Computed values

TM gives Ga4In2PAs5 (space group Pmm2) (-3.6% uniaxial strain parallel to [001]) a calculated bandgap of 0.5 eV. HSE gives Ru3P2 (space group P-3m1) a calculated bandgap of 0.0 eV. r²SCAN gives Rh3Si (space group P4/mmm) a calculated bandgap of 0.0 eV. HSE gives wurtzite MgTe (space group P63mc) (+1.5% biaxial strain in the (0001) plane) a calculated bandgap of 3.1 eV. Measurements on unstrained MgTe (β, wurtzite, P63mc) find a band gap of 3.49 eV (direct).